First-principles data

| formula | symmetry | theory | remark | mixing enthalpy with respect to R-3m Ba<sub>2</sub>SeTe and R-3m Sr<sub>2</sub>SeTe [meV atom⁻¹] |
|---|---|---|---|---|
| Ba2Sr4Se3Te3 | C2/m | optB86b-vdW | doubtful: it includes the strain energy of another functional's geometry | 11.61 |